Computed values

* In3P2As (space group P3m1): DFT-HSE06 theoretical widest gap near the Fermi level 1.024 eV, theoretical gap between filled and empty levels 1.024 eV